When RhRu6 (C2/m) is calculated with PBEsol, the calculated E_gap is 0.00 eV. We ran HSE06 on the (100) surface of RhAsP (P21/c) (10.9 Å film) and found that its calculated E_gap is 0.31 eV. We ran HISS on a (11-20)-oriented surface of Ti2Nb2C3N (R-3m) (7.7 Å film) and found that its calculated E_gap is 0.00 eV. When Sr2Ca4SeTe5 (C2/m) is calculated with revPBE0, the calculated E_gap is 3.10 eV. When a (1 0 0)-oriented surface of Y3Ni2Si2 (Immm) (6.0 Å film) is calculated with HSE06, the calculated E_gap is 0.00 eV. We ran PBEsol on a (1 1 0)-oriented surface of Zr3Mn2Au (P4/mmm) (8.9 Å film) and found that its calculated E_gap is 0.00 eV. When the (10-10) surface of La2Ir (P-3m1) (7.3 Å film) is calculated with PBEsol, the calculated E_gap is 0.00 eV. When CaLa2Ir (R-3m) is calculated with HSE12+SOC, the calculated E_gap is 0.00 eV. When a (1 0 1)-oriented surface of RuIr5Ga4 (P4/mmm) (11.2 Å film) is calculated with HSE06, the calculated E_gap is 0.00 eV. When the (100) surface of SrRh2Zn2 (I4/mmm) (6.4 Å film) is calculated with HSE06, the calculated E_gap is 0.00 eV. When Ga2SeS (P-3m1) is calculated with PBEsol+D3(BJ), the calculated E_gap is 1.26 eV. We ran HSE06 on the (11-20) surface of Sc2SbTe (R-3m) (6.2 Å film) and found that its calculated E_gap is 0.00 eV. When FeCoPtNi (R3m) is calculated with HSE06, the calculated E_gap is 0.00 eV. We ran LDA on a (1 1 0)-oriented surface of CaMgYZn (P4mm) (7.6 Å film) and found that its calculated E_gap is 0.00 eV. When a (0 0 1)-oriented surface of Pd3CuZn (Cmcm) (8.1 Å film) is calculated with WC, the calculated E_gap is 0.00 eV. We ran PBEsol on PdNi5Te6Se2 (R3m) and found that its calculated E_gap is 0.00 eV. When BaScAuSe3 (P2_1/m) is calculated with TASK, the calculated E_gap is 0.95 eV. When Y4CBiSb (Cmcm) is calculated with HSEsol+SOC, the calculated E_gap is 0.00 eV. We ran HSE06 on YCu4Al2 (I4/mmm) and found that its calculated E_gap is 0.00 eV. When Ni6In2N (Fm-3m) is calculated with PBEsol+DMFT, the calculated E_gap is 0.00 eV. When the (001) surface of SiSn (Pnnm) (10.6 Å film, hydrogen-capped) is calculated with HSE06, the calculated E_gap is 1.73 eV. When a (1 1 0)-oriented surface of Sc3Zr (P4/mmm) (4.5 Å film) is calculated with HSEsol, the calculated E_gap is 0.00 eV. We ran HISS on BSe (R3m) and found that its calculated E_gap is 3.22 eV. We ran r2SCAN on a (11-20)-oriented surface of AuInSb (P3m1) (8.1 Å film) and found that its calculated E_gap is 0.00 eV. When a (11-20)-oriented surface of SrCoNi2 (R-3m) (8.0 Å film) is calculated with PBEsol+DMFT, the calculated E_gap is 0.00 eV. We ran r2SCAN on In4Al2P3Sb2As (R3) and found that its calculated E_gap is 0.25 eV. We ran HSE06 on Nb2WMo6 (C2/m) and found that its calculated E_gap is 0.00 eV. When a (1 0 0)-oriented surface of TaFeSi (Pnma) (6.1 Å film) is calculated with r2SCAN+rVV10, the calculated E_gap is 0.00 eV. We ran HSE06+D3 on a sheet of In2TeS (R3m) (3 layers) and found that its calculated E_gap is 0.94 eV. We ran HSE06 on the (11-20) surface of CaScCu2Ga2 (P-3m1) (6.4 Å film) and found that its calculated E_gap is 0.00 eV. We ran rMS-RPBEl on a (0 1 0)-oriented surface of BaMgSi (Pnma) (11.9 Å film) and found that its calculated E_gap is 0.34 eV. When CdHg3Se4 (Pmn2_1) is calculated with HSE06, the calculated E_gap is 0.29 eV.